Simulation summary

With Stillinger-Weber (force field), we obtain for Cd₆S₅Se [No. 156] a Hill shear modulus of 39.60 GPa, a VRH-averaged elastic modulus E of 97.31 GPa, a C11 of 114.6 GPa, a C12 of 34.52 GPa, a C13 of 30.10 GPa and a C33 of 119.1 GPa.
With PET-OMAD-S (machine-learned potential), we obtain for TaNb3Au2 [Amm2] a Hill shear modulus of 48.31 GPa, a VRH-averaged elastic modulus E of 133.0 GPa, a Poisson's ratio (Voigt–Reuss–Hill average) of 0.377, a longitudinal sound speed in the polycrystalline material of 4.213 km s⁻¹, a transverse wave speed cT in a polycrystalline solid of 1.874 km s⁻¹ and a θD from elastic constants of 244.0 K.
Calculations on Ta₂Ti₃Ir [No. 166] with SevenNet-0 (machine-learned potential) yield a C44 of 42.13 GPa, a Poisson's ratio (Voigt–Reuss–Hill average) of 0.409, a longitudinal sound speed in the polycrystalline material of 4.253 km s⁻¹, a transverse wave speed cT in a polycrystalline solid of 1.671 km s⁻¹ and a θD from elastic constants of 218.7 K.
Calculations on Ba2LaTaO6 [R-3] with GGA-PBEsol (remark: without LO-TO splitting) yield a highest phonon wavenumber at q = 0 (without LO–TO splitting) of 773 cm⁻¹.